First-principles data

| crystal | space group | system | theory | remark | result |
|---|---|---|---|---|---|
| molybdenum trioxide (MoO₃) | No. 33 | - | r²SCAN | - | pressure coefficient of the highest-frequency mode -1.6 cm-1/GPa; −∂ln ν/∂ln V for the topmost phonon mode -0.04; modulus of volume elasticity 27 GPa |
| zinc hypophosphite (Zn(H₂PO₂)₂) | No. 51 | - | r2SCAN+rVV10 | - | average volume per atom 11.2 Å³ per atom |
| SrZnOSe | No. 186 | - | r²SCAN | - | highest linear electro-optical (Pockels) coefficient 2.93 pm/V; maximum electro-optic figure of merit n³r 24.6 pm/V; maximum electro-optic figure of merit n³r/ε (ε along the field) 2.63 pm/V |
| BaCdSbF | No. 129 | - | r2SCAN and r2SCAN+rVV10 | - | low-frequency dielectric constant 17.4 |
| ordered SnSe₀.₅S₀.₅ | No. 31 | at 300 K | r2SCAN+rVV10 | - | a-axis lattice thermal conductivity of a single 100 nm grain 2.4 W/mK; lattice contribution to the thermal conductivity along b within one grain of size 100 nm 0.56 W/mK; c-axis lattice thermal conductivity of a single 100 nm grain 1.2 W/mK |
| Sr₂MgP₂ | No. 36 | - | r2SCAN and r2SCAN+rVV10 | signs depend on the cell's orientation | linear electrooptic coefficient r23 (electronic only) 0.49 pm/V; linear electrooptic coefficient r33 (electronic only) -0.04 pm/V; linear electrooptic coefficient r42 (electronic only) 0.47 pm/V; linear electrooptic coefficient r13 (electronic only) 0.08 pm/V; linear electrooptic coefficient r51 (electronic only) 0.08 pm/V |
| SrPd₂SnSi | No. 129 | - | PBEsol with spin–orbit coupling | - | ħω_p,a 5.4 eV; Drude plasma energy ħω_p in the c direction 2.7 eV |
| C₁₂H₁₆K₂N₁₂O₁₆Zn | No. 12 | - | r2SCAN+rVV10 and r2SCAN | - | vibrational frequency with the highest IR intensity 3137 cm-1; highest infrared intensity among the vibrational modes 8841 km/mol; total IR intensity 60510 km/mol; highest polar LO phonon frequency 3490 cm-1 |
| chalcopyrite LiGaTe2 | I-42d | - | HSE | - | high-frequency relative permittivity 6.43; refractive index (RI) 2.54; optical birefringence 0.090; sub-bandgap reflectance 0.189; αel 18.1 Å³ per formula unit |
| α-sodium disulfide | - | at 300 K | r²SCAN | - | cutoff frequency for 50% of the phonon heat transport 65 cm-1; cutoff frequency for 90% of the phonon heat transport 144 cm-1 |
| GeAsS | No. 52 | hole transport | HSE06 with spin–orbit coupling | - | maximum PF/τ at 300 K 18 ×10¹⁰ W/(m K² s); maximum PF/τ at 600 K 29 ×10¹⁰ W/(m K² s); maximum PF/τ at 900 K 33 ×10¹⁰ W/(m K² s) |
| Co₂Al₂Si | No. 164 | - | r²SCAN | - | ħω_p,a 5.4 eV; Drude plasma energy ħω_p in the c direction 4.1 eV |
| zirconium monoboride (ZrB) | No. 166 | - | r²SCAN | - | unscreened plasma frequency 3.8 eV; rms Fermi velocity √⟨v_F²⟩ 0.50 ×10⁶ m/s; Fermi-level density of states g(EF) summed over spin 0.30 per eV per atom; electron–phonon coupling constant λ 0.21; electron–phonon transport coupling constant λtr 0.24; phonon energy at which the cumulative transport electron-phonon coupling reaches half its total 24 meV |
| chalcopyrite ZnGeP2 | I-42d | electrons | r2SCAN with spin–orbit coupling | - | thermopower at 900 K for a doping level of 1e+18 cm⁻³ -699 μV/K; thermopower at 900 K for a doping level of 1e+19 cm⁻³ -502 μV/K; thermopower at 900 K for a doping level of 1e+20 cm⁻³ -310 μV/K; thermopower at 900 K for a doping level of 1e+21 cm⁻³ -149 μV/K |
| SrFeNiAs₂ | No. 119 | - | GGA-PBEsol | - | intrinsic resistivity at 300 K 77.0 uOhm cm |
| Cd₃O₂S | No. 9 | - | r²SCAN | - | average electronic dielectric constant 6.55 |